DFT results

P6/mmm CoSn(10-10) on Pnma Co2Si(101)
functional: r2SCAN+rVV10
separation work: 3.79 J m⁻²
shortest interfacial contact distance: 2.21 angstrom
contact potential: -0.647 eV

EuAu₄Si₂ (Cmmm, No. 65)
functional: r²SCAN
mean atomic volume: 18.9 Å3/atom

hexagonal TaS₂(0001) on top of scheelite CaWO₄(101)
functional: r2SCAN+rVV10
shortest interfacial contact distance: 2.85 angstrom
interface dipole Δ: 0.117 eV

Fm-3m Rb2Se(111) on P-3m1 CaMg2N2(0001)
functional: r2SCAN+rVV10
separation work: 0.184 J m⁻²
shortest interfacial contact distance: 3.16 angstrom
interface dipole Δ: -1.28 eV

spinel Co₃O₄(111) on an orthorhombic Si₂N₂O(100) substrate
functional: r2SCAN+rVV10 with HSE06 band edges
valence band offset ΔEv (positive if lower in Si₂N₂O): 1.99 eV
conduction band offset ΔEc (positive if lower in Si₂N₂O): -1.46 eV

I222 Ag2BaSnSe4(010) on R-3m Ba2NF(0001)
functional: r2SCAN+rVV10 with HSE06 band edges
valence band offset ΔEv (positive if lower in Ba₂NF): -0.235 eV
conduction band offset ΔEc (positive if lower in Ba₂NF): -1.20 eV

P3221 SiO2(01-11) on P42/mnm TiO2(100)
functional: r2SCAN+rVV10 with HSE06 band edges
valence band offset ΔEv (positive if lower in TiO₂): -1.15 eV
conduction band offset ΔEc (positive if lower in TiO₂): 3.34 eV

tetragonal Ba₂Nb₅O₉(001) deposited on zinc-blende BeTe(100), coincidence cell 2
functional: r2SCAN+rVV10 with HSE06 band edges
remark: this method failed a lab check: a barrier's change between two metals on one substrate
n-type barrier height: 0.871 eV
p-type barrier height: 1.51 eV